{"formula": "tetragonal magnesium fluoride", "case": "Ge substitutional on Mg", "xc": "r²SCAN", "shortest Ge–F bond length, q = +2 [angstrom]": 1.81, "Ge off-site displacement, q = +2 [angstrom]": 0.00, "shortest Ge–F bond length, q = -1 [angstrom]": 2.18, "Ge off-site displacement, q = -1 [angstrom]": 0.02}